Calculated properties

| compound | space group | case | theory | remark | result |
|---|---|---|---|---|---|
| orthorhombic Mg<sub>2</sub>TiGeO<sub>6</sub> | Amm2 | superlattice with 2/2 periodicity | r²SCAN | - | m<sub>h</sub>* (harmonic average over directions) 0.984 m0 |
| monoclinic ordered Rb<sub>0.5</sub>K<sub>0.5</sub>O | C2/m | superlattice with 2/2 periodicity | GGA-PBEsol | doubtful | m<sub>h</sub>* (harmonic average over directions) 6.406 m0 |
| hexagonal ordered GaSe<sub>0.5</sub>S<sub>0.5</sub> | P6<sub>3</sub>mc | - | r²SCAN+D3(BJ) | - | m<sub>h</sub>* (harmonic average over directions) 0.404 m0 |
| MgSnSbAs | Cc | - | r²SCAN | - | m<sub>h</sub>* (harmonic average over directions) 0.142 m0 |
| monoclinic CdHgMg<sub>4</sub>S<sub>2</sub>Te<sub>3</sub>Se | Cm | superlattice with 1/1 periodicity | optB88-vdW | - | m<sub>h</sub>* (harmonic average over directions) 0.281 m0 |
| trigonal Ba<sub>2</sub>H<sub>2</sub>O<sub>2</sub>BrCl | P3m1 | superlattice with 2/2 periodicity | PBEsol+D3(BJ) | doubtful | m<sub>h</sub>* (harmonic average over directions) 2.119 m0 |
| orthorhombic SrLiCuO<sub>2</sub> | Imma | superlattice with 1/1 periodicity | vdW-DF2 | doubtful | m<sub>h</sub>* (harmonic average over directions) 0.993 m0 |
| wolframite-type scandium niobate | - | - | GGA-PBEsol | doubtful | m<sub>h</sub>* (harmonic average over directions) 2.547 m0 |
| rhombohedral zinc cyanamide (ZnCN<sub>2</sub>) | R-3m | - | r²SCAN | doubtful | m<sub>h</sub>* (harmonic average over directions) 0.877 m0 |
| orthorhombic Pb<sub>2</sub>HfZrO<sub>6</sub> | Amm2 | superlattice with 2/2 periodicity | r²SCAN | - | m<sub>h</sub>* (harmonic average over directions) 0.601 m0 |
| monoclinic ScGaNb<sub>2</sub>O<sub>8</sub> | P2 | superlattice with 1/1 periodicity | r²SCAN | doubtful | m<sub>h</sub>* (harmonic average over directions) 2.183 m0 |
| orthorhombic YSeS | Pmmm | superlattice with 1/1 periodicity | r²SCAN | - | m<sub>h</sub>* (harmonic average over directions) 0.452 m0; median photon energy of the optical transitions 5.435 eV |
| monoclinic Ga<sub>4</sub>Se<sub>3</sub>STe<sub>2</sub> | Cm | - | r²SCAN | - | m<sub>h</sub>* (harmonic average over directions) 0.502 m0 |
| rhombohedral Ti₂CdZnO₆ | R3 | superlattice with a 1 + 1 repeat | AM05 | - | m<sub>h</sub>* (harmonic average over directions) 1.745 m0 |
| rhombohedral Cu₃KCsRbP₂ | R3m, no. 160 | superlattice with a 1 + 1 repeat | HSE | - | m<sub>h</sub>* (harmonic average over directions) 1.068 m0 |
| LiSeAsS | Pm | - | LDA | doubtful: the gap is so narrow that the bands may be inverted | m<sub>h</sub>* (harmonic average over directions) 0.095 m0 |
| tetragonal SrCaMo<sub>2</sub>O<sub>8</sub> | I-4 | superlattice with 1/1 periodicity | MS-PBEl | doubtful | m<sub>h</sub>* (harmonic average over directions) 2.400 m0 |
| monoclinic GeSSe | C2/m | - | LDA | - | m<sub>h</sub>* (harmonic average over directions) 1.488 m0 |
| monoclinic potassium thiogallate (KGaS<sub>2</sub>) | C2 | - | GGA-PBEsol | doubtful | m<sub>h</sub>* (harmonic average over directions) 1.057 m0 |
| Na4SiGeO6 | Cm | 2 + 2 superlattice | PBEsol+D3 | doubtful | m<sub>h</sub>* (harmonic average over directions) 4.748 m0 |
| CsSbS2 | R3m | - | HSE | - | m<sub>h</sub>* (harmonic average over directions) 1.429 m0 |
| rhombohedral Mg<sub>2</sub>ZrTiO<sub>6</sub> | R3 | superlattice with 2/2 periodicity | r²SCAN | doubtful | m<sub>h</sub>* (harmonic average over directions) 2.159 m0 |
| orthorhombic In<sub>3</sub>Ga<sub>3</sub>P<sub>4</sub>As<sub>2</sub> | C222 | superlattice with 1/1 periodicity | r²SCAN | - | m<sub>h</sub>* (harmonic average over directions) 0.167 m0 |
| SrMg2P2 | I4/mmm | - | GGA-PBEsol | - | m<sub>h</sub>* (harmonic average over directions) 0.453 m0 |